revTPSS predicts that In2BNP2 in Cm has a theoretical band gap Eg of 0.00 eV. TPSS predicts that MgP4 in P21/c has a theoretical band gap Eg of 0.60 eV. AM05 gives ordered LaHg0.75Zn0.25 in P4/mmm (at 8 GPa) a DOS within ~0.2 eV of EF of 0.897 states/eV per atom. GGA-PBEsol predicts that Mg4Au4Al3Ga in P-43m has a ΔHf of -0.42 eV per atom. HSE predicts that ZnZr3 in Pm-3m has a lowest zone-center optical phonon frequency (negative if imaginary) of 147.8 cm-1. GGA-PBEsol predicts that ZrZnK2S4 in P2/m has a theoretical band gap Eg of 0.69 eV. HSE predicts that InAgMg2Se4 in I-42m (-1.5% biaxial strain in the (100) plane) has a theoretical band gap Eg of 2.17 eV. GGA-PBEsol predicts that ordered Ni2Ge0.5Si0.5 in P4/mmm has a lowest zone-center optical phonon frequency (negative if imaginary) of 146.8 cm-1. r²SCAN predicts that CoFe2Ge in P4/mmm (+1% biaxial strain in the (100) plane) has a lattice constant c of 3.795 Å, a crystallographic density Dx of 8.198 g/cm³, an avg. NN distance rNN of 2.548 Å, a minimum first-shell distance around Fe of 2.548 Å, a maximum distance from Fe to its first-shell neighbors of 2.631 Å and a lattice strain Δd/d0 of the (100) planes of -1.355 %. r²SCAN gives IrMnBr6 in R-3 a magnetic moment per atom of 0.00 Bohr magnetons per atom. LAK predicts that NiTiSb in P4/nmm has a theoretical band gap Eg of 0.00 eV. HSE gives PdPtSe4 in P21/c (+4.5% biaxial strain in the (001) plane, other dimensions held) a theoretical minimum vertical band gap of 1.418 eV. r²SCAN gives Co2RuLa in C2/m a lattice constant a of 7.231 Å, a cell parameter along the b axis of 4.175 Å, a lattice constant c of 5.581 Å, a crystallographic density Dx of 7.822 g/cm³, an avg. NN distance rNN of 2.530 Å and an average distance from Ru to its 6 nearest neighbors of 2.430 Å. r²SCAN+SOC gives WMo5H6 in P-62m a cell volume per atom of 8.7 Å³ per atom. HSE06+BSE predicts that Be2RbF5 in C2 (+3% shear strain between [010] and [100]) has an Eb^exc of the direct-exciton ground state of 1.953 eV, an energy of the first bright exciton of 7.660 eV and a 589 nm refractive index with excitonic contributions included of 1.425. In experiments on unstrained Be2RbF5 (phase not stated), the refractive index is 1.332 (mean index). PBEsol+DMFT gives Ni2PtFe3 in P3m1 a max. long-lived d moment (PM state) of 2.385 μ_B and a max. instantaneous d moment of 2.672 μ_B. GGA-PBEsol gives Hf3Sr2O8 in C2/m (at 4.5 GPa) (remark: without LO-TO splitting) a highest phonon wavenumber at q = 0 (without LO–TO splitting) of 671 cm-1. HSE06+D3 predicts that SbSeCl in C2/m (+3% biaxial strain in the (100) plane) (remark: without LO-TO splitting) has a highest phonon wavenumber at q = 0 (without LO–TO splitting) of 241 cm-1. PET-OMAD-S+D3(BJ) (machine-learned potential) predicts that ordered Bi2Te1.5S1.5 in Pmn21 (+0.75% shear strain between [010] and [100]) (remark: doubtful: it relaxed to a cell whose proportions differ from the given one's by over 8%; without LO-TO splitting) has a highest phonon wavenumber at q = 0 (without LO–TO splitting) of 255 cm-1. r²SCAN gives PtScMg in Cmcm a cell volume per atom of 18.6 Å³ per atom. HISS gives Fr2CdH4 in I4/mmm (+5.4% shear strain between [001] and [110]) a theoretical band gap Eg of 2.57 eV. GGA-PBEsol predicts that ordered Mg0.5Cd0.5S0.25Se0.5Te0.25 in Amm2 has a B0 of 47 GPa. r²SCAN+rVV10 predicts that FeC2N2S2 in C2/m (-1.5% uniaxial strain along [100]) (remark: not the ground state) has a lowest zone-center optical phonon frequency (negative if imaginary) of 124.9 cm-1. GGA-PBEsol predicts that VB4 in C2/m (remark: doubtful: it relaxed to a cell whose proportions differ from the given one's by over 8%) has a DOS within ~0.4 eV of EF of 0.309 states/eV per atom. GGA-PBEsol predicts that Mn3Si in Pm-3m has an elastic modulus C12 of 218.4 GPa, an elastic modulus C44 of 159.0 GPa, a largest local spin magnetic moment μ_spin of 1.611 μ_B and an isotropic Poisson ratio (VRH) of 0.350. In the lab, Mn3Si (DO3, Fm-3m) shows an ordered moment of 0.19 μB (for Mn, A,C site). B1WC gives CdCaAsH in P63mc a cell volume per atom of 19.6 Å³ per atom. evGW0@r²SCAN gives TaCu3S3Se in R3m a theoretical minimum vertical band gap of 3.199 eV. PET-OMAD-S (machine-learned potential) predicts that Sn5Sr in P6/mmm has a lowest zone-center optical phonon frequency (negative if imaginary) of 35.81 cm-1. HSE gives Pt6SrB2 in P6/mmm (remark: doubtful: it includes the strain energy of another functional's geometry) a ΔHf of -0.67 eV per atom. r²SCAN predicts that Cu2Ta in P63/mmc has a crystallographic density Dx of 12.36 g/cm³, an avg. NN distance rNN of 2.516 Å, a lattice constant a of 4.296 Å, a lattice constant c of 5.178 Å and a mean first-shell distance at the Cu site of 2.726 Å. v2-sregTM gives IrBaBr6 in R-3m a DOS within ~0.2 eV of EF of 0.840 states/eV per atom. EAM (force field) gives Zr2TiAu in P4/mmm a polycrystalline shear modulus in the Voigt-Reuss-Hill approximation of 27.15 GPa, an aggregate Young's modulus Y (VRH) of 75.58 GPa, an elastic modulus C11 of 166.1 GPa, an elastic modulus C12 of 78.10 GPa, an elastic modulus C13 of 109.0 GPa and an elastic modulus C33 of 125.9 GPa.